First-principles data

amorphous ternary oxide containing indium and gallium in a mole ratio of 2 to 1, O atom (bonded to 3 In and 1 Ga; to 2 In and 1 Ga without the defect; 3.97 Å from the defect) at an O vacancy (charge +2; the missing O was bonded to 3 In and 1 Ga; nearest metals In at 2.4 Å, Ga at 2.5 Å, In at 2.5 Å, In at 2.6 Å and Ga at 3.3 Å) | DFT-r2SCAN (remark: such values missed their lab check; a learned potential made the glass; includes a lasting rearrangement of the glass) | ¹⁷O QCC (C_Q) -1.30 MHz | EFG asymmetry parameter η 0.45
low-density non-crystalline InGaZnO4 (mass density 5.24 g/cm³), O atom (bonded to 3 In and 1 Ga; 2.48 Å from the defect) at an O vacancy holding one H (charge -1; as H on metal; the missing O was bonded to 1 In, 1 Ga and 1 Zn; nearest metals Ga at 1.5 Å, Zn at 1.7 Å, In at 2.3 Å, Zn at 3.0 Å and Zn at 3.3 Å) | DFT-r2SCAN (remark: such values missed their lab check; a learned potential made the glass; it may ionize in a larger cell; metals trap two of the electrons, and in HSE06 such forms are almost never as stable as charge +1) | ¹⁷O QCC (C_Q) -3.39 MHz | EFG asymmetry parameter η 0.46
amorphous ternary oxide containing gallium and zinc in a mole ratio of 1 to 1, O atom (bonded to 2 Ga and 1 Zn; 3.20 Å from the defect) at interstitial H (charge -1; as a hydroxyl; nearest metals Zn at 2.5 Å, Ga at 2.5 Å, Zn at 2.5 Å, Ga at 2.6 Å and Ga at 3.0 Å) | LAK on r2SCAN geometries (remark: such values missed their lab check; a learned potential made the glass; metals trap two of the electrons; includes a lasting rearrangement of the glass) | ¹⁷O QCC (C_Q) 5.32 MHz
amorphous mixed oxide of indium, gallium and zinc in the atomic proportions 2:3:1, O atom (bonded to 2 In and 2 Zn; 3.74 Å from the defect) at an O vacancy (charge +2; the missing O was bonded to 1 In and 2 Ga; nearest metals Ga at 1.9 Å, In at 2.0 Å, Ga at 2.2 Å, In at 2.9 Å and Ga at 3.6 Å) | LAK on r2SCAN geometries (remark: such values missed their lab check; a learned potential made the glass; includes a lasting rearrangement of the glass) | ¹⁷O QCC (C_Q) -1.92 MHz
amorphous Ga-Zn oxide (Ga:Zn = 1:5), O atom (neighbours Ga at 1.88 Å (which has 4 O), Zn at 1.94 Å (4 O), Zn at 2.05 Å (4 O), Zn at 2.27 Å (4 O); 2.79 Å from the defect) at an O vacancy (charge +2; the missing O was bonded to 4 Zn; nearest metals Zn at 2.1 Å, Zn at 2.6 Å, Zn at 2.7 Å, Zn at 2.8 Å and Zn at 3.4 Å) | LAK on r2SCAN geometries (remark: such values missed their lab check; a learned potential made the glass) | ¹⁷O QCC (C_Q) 2.87 MHz | EFG asymmetry parameter η 0.71
amorphous ternary oxide containing gallium and zinc in a mole ratio of 1 to 2, O atom (bonded to 1 Ga and 3 Zn; 2.99 Å from the defect) at an O vacancy holding two H (charge +2; as one H on metal and a hydroxyl; the missing O was bonded to 1 Ga and 3 Zn; nearest metals Zn at 1.7 Å, Zn at 2.0 Å, Zn at 2.9 Å, Ga at 3.0 Å and Zn at 3.1 Å) | DFT-r2SCAN (remark: such values missed their lab check; a learned potential made the glass; includes a lasting rearrangement of the glass; the sign means little, as η is near 1) | ¹⁷O QCC (C_Q) 3.51 MHz | EFG asymmetry parameter η 0.99
amorphous ternary oxide containing indium and gallium in a mole ratio of 3 to 1, O atom (bonded to 4 In at 2.11 to 2.58 Å), pristine structure from quench run 7 | r2SCAN with semicore states (remark: such values missed their lab check; a learned potential made the glass) | ¹⁷O QCC (C_Q) 3.48 MHz
amorphous ternary oxide containing indium and zinc in a mole ratio of 5 to 1, O atom (bonded to 3 In and 1 Zn; 3.81 Å from the defect) at an O vacancy holding two H (charge +2; as one H on metal and a hydroxyl; the missing O was bonded to 2 In and 1 Zn; nearest metals Zn at 1.8 Å, In at 2.2 Å, In at 2.5 Å, In at 3.4 Å and In at 3.4 Å) | DFT-r2SCAN (remark: such values missed their lab check; a learned potential made the glass) | ¹⁷O QCC (C_Q) 3.26 MHz | EFG asymmetry parameter η 0.89
amorphous In-Ga oxide (In:Ga = 1:5), O atom (bonded to 3 Ga; 3.09 Å from the defect) at an O vacancy holding one H (charge -1; as H on metal; the missing O was bonded to 4 Ga; nearest metals Ga at 1.4 Å, Ga at 1.8 Å, Ga at 2.3 Å, Ga at 2.5 Å and Ga at 3.3 Å) | DFT-r2SCAN (remark: such values missed their lab check; a learned potential made the glass; it may ionize in a larger cell; metals trap two of the electrons, and in HSE06 such forms are almost never as stable as charge +1) | ¹⁷O QCC (C_Q) 4.49 MHz | EFG asymmetry parameter η 0.30
amorphous ternary oxide containing indium and zinc in a mole ratio of 2 to 1, O atom (bonded to 3 In at 2.08 to 2.17 Å), pristine structure from quench run 7 | r2SCAN with semicore states (remark: such values missed their lab check; a learned potential made the glass) | ¹⁷O QCC (C_Q) 5.54 MHz
amorphous In-Ga oxide (In:Ga = 1:1), O atom (bonded to 2 In and 1 Ga at 1.77 to 2.15 Å), defect-free, quenched sample 5 | LAK on r2SCAN geometries (remark: such values missed their lab check; a learned potential made the glass) | ¹⁷O QCC (C_Q) 5.16 MHz
amorphous mixed oxide of indium, gallium and zinc in the atomic proportions 10:1:1, O atom (bonded to 3 In and 1 Zn; 3.85 Å from the defect) at an O vacancy (charge 0; the missing O was bonded to 3 In and 1 Zn; nearest metals In at 2.1 Å, In at 2.1 Å, Zn at 2.6 Å, In at 2.9 Å and Zn at 3.7 Å) | HSE06 on r2SCAN geometries (remark: such values missed their lab check; a learned potential made the glass) | ¹⁷O QCC (C_Q) 3.48 MHz